crystal  space group  functional  electrical resistivity at 300 K [uOhm cm]
Pt2CuAl4  P4/mmm  r2SCAN meta-GGA  8.8
MoNiGa  Imma  DFT (PBEsol)  32.3